Compound; Space group; Case; Functional; Remark; net spin within the atom's Voronoi cell [electrons]
hexagonal gallium mononitride; -; defect pair of a lithium-for-gallium substitution and an iron-for-gallium substitution (Li_Ga–Fe_Ga), charge +1, spin 3, about Cs symmetry, nucleus: Fe with 4 N at 1.84 to 1.95 Å, part of the defect and with the most spin; DD-PBE0 on HSE06 geometries; may be spin-contaminated; 3.627
monoclinic zirconium(IV) oxide; P21/c, No. 14; vanadium-for-zirconium substitution, charge +2, spin 1/2, about C1 symmetry, nucleus: Zr with 7 O at 2.03 to 2.23 Å, 2.22 Å from the atom with the most spin; r²SCAN on HSE06 geometries; a lower, rearranged state exists; -0.011